First-principles data

| Compound | Space group | Theory | Result | measured |
|---|---|---|---|---|
| LiSb4Te7 | P3m1 | r²SCAN+rVV10 | crystal density 6.25 g/cm3; energy above the lowest-energy combination of other phases 78 meV atom⁻¹; cohesive energy per atom 2.70 eV/atom; DOS(EF) 0.43 per eV per atom | - |
| RaRhP | P213 | r2SCAN | crystal density 8.31 g/cm3; energy above the lowest-energy combination of other phases -101 meV atom⁻¹; cohesive energy per atom 4.42 eV/atom; DOS(EF) 0.29 per eV per atom | - |
| K3BrCl2 | P-3m1 | optB86b-vdW | crystal density 2.32 g/cm3; energy above the lowest-energy combination of other phases 3 meV atom⁻¹ | - |
| MgTi2O5 | C2/c | r2SCAN | crystal density 3.95 g/cm3; energy above the lowest-energy combination of other phases 23 meV atom⁻¹; cohesive energy per atom 6.41 eV/atom | MgTi2O5 (Cmcm): density = 3.58 g/cm³ |
| Sr2GaSbO6 | R-3 | r2SCAN | crystal density 6.30 g/cm3; energy above the lowest-energy combination of other phases -13 meV atom⁻¹; cohesive energy per atom 5.07 eV/atom | Sr2GaSbO6 (tetragonal, I4/m): density = 6.22 g/cm³ |
| Tb4CoAg | F-43m | r2SCAN | crystal density 9.14 g/cm3; energy above the lowest-energy combination of other phases -15 meV atom⁻¹; DOS(EF) 0.95 per eV per atom | - |
| Ba8Bi10O27 | R-3 | r2SCAN | crystal density 8.02 g/cm3; energy above the lowest-energy combination of other phases 78 meV atom⁻¹; cohesive energy per atom 4.41 eV/atom; DOS(EF) 0.06 per eV per atom | - |
| Th4Ge3S | R-3m | r²SCAN+rVV10 | crystal density 9.08 g/cm3; energy above the lowest-energy combination of other phases 25 meV atom⁻¹; cohesive energy per atom 6.26 eV/atom; DOS(EF) 0.42 per eV per atom | - |
| cadmium cobaltite (CdCo2O4) | Fd-3m | r2SCAN | crystal density 6.73 g/cm3; energy above the lowest-energy combination of other phases -10 meV atom⁻¹; cohesive energy per atom 4.44 eV/atom | - |
| CaMgF4 | Cmc21 | r²SCAN+rVV10 | crystal density 3.21 g/cm3; energy above the lowest-energy combination of other phases 63 meV atom⁻¹; cohesive energy per atom 5.28 eV/atom | - |
| Zr2Ge3Si | Pmma | r2SCAN | crystal density 6.63 g/cm3; energy above the lowest-energy combination of other phases 17 meV atom⁻¹; cohesive energy per atom 5.24 eV/atom; DOS(EF) 0.24 per eV per atom | - |
| Sr2Ti3O8 | Cmmm | r²SCAN+U | crystal density 4.87 g/cm3; energy above the lowest-energy combination of other phases 41 meV atom⁻¹ | - |
| BaZn2(AsO4)2 | P2_1/c | r2SCAN | crystal density 4.36 g/cm3; energy above the lowest-energy combination of other phases -26 meV atom⁻¹; cohesive energy per atom 4.46 eV/atom | - |
| Tl3Cu3Ta2S8 | C2 | r2SCAN | crystal density 5.87 g/cm3; energy above the lowest-energy combination of other phases -8 meV atom⁻¹; cohesive energy per atom 4.38 eV/atom | - |
| InAl3Sb4 | P-43m | r²SCAN+rVV10 | crystal density 4.66 g/cm3; energy above the lowest-energy combination of other phases 6 meV atom⁻¹; cohesive energy per atom 3.36 eV/atom | - |
| Fe5Co | P-3m1 | r2SCAN | crystal density 8.11 g/cm3; energy above the lowest-energy combination of other phases 12 meV atom⁻¹; cohesive energy per atom 4.75 eV/atom; DOS(EF) 0.64 per eV per atom | - |